Sb$_4$As$_3$I$_3$ in #8, uniaxially strained by +4.5% along [001], zero transverse strain by LDA -> density of states within about 0.2 eV of the Fermi energy 0.170 states/eV per atom
Na$_2$CdSe$_2$O$_6$ in #166 by PW91 -> m$_e$* 0.61 mₑ
YSc2InN4 in R3m by PBE -> E$_f$ -1.27 eV atom⁻¹
Cu$_2$Se in #225, using the Cu$_2$S cell parameters by SevenNet-l3i5 (machine-learned potential) -> elastic stiffness coefficient c$_{11}$ 132.4 GPa, elastic stiffness coefficient c$_{12}$ 150.1 GPa, elastic stiffness coefficient c$_{44}$ 7.30 GPa
cyclododecasulfur (S) by PET-OMAD-S+D3(BJ) (machine-learned potential) -> energy difference ΔE with respect to the R$\bar{3}$ phase 10.25 meV/atom
zinc-blende SiGe in F-43m by SCAN -> atomic volume 21.3 Å^3/atom
WMoGe2Si2 in Cm, -1% biaxial strain in the (001) plane by PET-OMat-S (machine-learned potential) -> atomic volume 14.3 Å^3/atom
Co$_3$NiTi$_2$ in #38 by EAM (force field) (remark: without LO-TO splitting) -> highest Γ-point phonon frequency 328 cm-1
CoPdSi$_2$ in #4 by PET-OMat-S (machine-learned potential) -> E$_f$ -0.41 eV atom⁻¹
ScBiSe$_2$Te in #160 by PET-OMat-S+D3(BJ) (machine-learned potential) -> bulk modulus K 49 GPa
GaAl2P3 in I-4m2, -2% biaxial strain in the (100) plane by PBEsol (remark: without LO-TO splitting) -> highest Γ-point phonon frequency 457 cm-1
Fe$_2$Pt$_3$Ni$_3$ in #115 by vdW-DF-cx -> atomic volume 12.7 Å^3/atom
Pt$_2$Ni$_3$Cu$_5$ in #12, -3% [100] uniaxial strain by EAM (force field) -> E$_{strain}$ 6.600 meV/atom, stress along the uniaxial loading direction (positive for tension) -6.049 GPa
YGaAl$_2$O$_6$ in #8 by RPBE (remark: doubtful) -> direction-averaged hole mass m$_h$ (harmonic mean) 4.015 mₑ
InAl3P4 in Pm by PET-MAD-S 1.6 (machine-learned potential) -> atomic volume 21.8 Å^3/atom
In2PN in P-4m2 by MACE-MPA-0 (machine-learned potential) (remark: without LO-TO splitting) -> highest Γ-point phonon frequency 403 cm-1
VTaC$_2$ in #141, uniaxially strained by +2% along [100], zero transverse strain by PBEsol -> density of states within about 0.2 eV of the Fermi energy 0.514 states/eV per atom, E$_{strain}$ 8.395 meV/atom, stress along the uniaxial loading direction (positive for tension) 12.93 GPa
CuSnO$_2$ in #99 by LDA (remark: doubtful: it relaxed to a cell whose proportions differ from the given one's by over 8%) -> E$_f$ -1.00 eV atom⁻¹
Pb$_2$GaNbO$_6$ in #123 by MACE-MPA-0 (machine-learned potential) -> bulk modulus K 160 GPa
Ag$_2$CuSn in #31, (001) in-plane biaxial strain of -0.5% by r²SCAN -> density of states within about 0.2 eV of the Fermi energy 0.258 states/eV per atom, E$_{strain}$ 0.335 meV/atom, average in-plane normal stress (+ tensile, − compressive) -0.559 GPa
In$_2$GaAlN$_4$ in #156, under an applied pressure of 12 GPa by PBE -> a-axis length 3.281 Å, lattice constant c 10.85 Å, D$_{calc}$ 6.277 g/cc, nearest-neighbor distance averaged over all atoms 1.948 Å, shortest center-to-vertex distance in the Al coordination polyhedron 1.838 Å, longest Al–neighbour distance in the first coordination sphere 1.965 Å
AlSb in #63, uniaxially strained by +3% along [010], zero transverse strain by r²SCAN+D3(BJ)+SOC -> density of states within about 0.2 eV of the Fermi energy 0.381 states/eV per atom, stress along the uniaxial loading direction (positive for tension) 1.585 GPa
WTeSe, 2D form, in-plane strain: +1.5%, biaxial by HSE03 -> calculated bandgap energy 1.60 eV
CsKNb$_2$O$_6$ in #123 by PBEsol (remark: without LO-TO splitting) -> highest Γ-point phonon frequency 774 cm-1
NaScW$_2$O$_8$ in #82 by r²SCAN -> a-axis length 5.066 Å, lattice constant c 10.92 Å, D$_{calc}$ 6.680 g/cc, nearest-neighbor distance averaged over all atoms 1.889 Å; vs expt.: NaScW2O8 (P2/c): density = 6.34 g/cm³ (single crystal)
Hf$_3$SiNb$_2$N$_6$ in #164 by MACE-MPA-0 (machine-learned potential) (remark: without LO-TO splitting) -> highest Γ-point phonon frequency 510 cm-1
In4SeS3 in P1, -0.75% biaxial strain in the (001) plane by r²SCAN+D3(BJ) -> m$_e$* 0.30 mₑ
1T-SnSe$_2$ by PET-OMAD-S+D3(BJ) (machine-learned potential) -> bulk modulus K 50 GPa
cubic SrTiO$_3$ in #221, (001) in-plane biaxial strain of +1.6% by rigid-ion Morse (force field) -> E$_{strain}$ 4.702 meV/atom, average in-plane normal stress (+ tensile, − compressive) 3.801 GPa
MoGeSi in #107, (001) in-plane biaxial strain of +0.8% by RPBE -> E$_{strain}$ 2.077 meV/atom, average in-plane normal stress (+ tensile, − compressive) 2.873 GPa
L10 FePt, (001) in-plane biaxial strain of -1.6% by SevenNet-0 (machine-learned potential) -> E$_{strain}$ 6.088 meV/atom, average in-plane normal stress (+ tensile, − compressive) -4.602 GPa
Ti$_6$GaAs in #187, (0001) in-plane biaxial strain of -2% by RPBE -> density of states within about 0.2 eV of the Fermi energy 0.890 states/eV per atom